Simulation summary

zinc-blende BP (F-43m), (110) surface, 6.4 Å film | PBEsol | ionization energy 5.8 eV
Cd3SSe2(010) surface (Imm2), 19.1 Å film | PBEsol | electron affinity 4.7 eV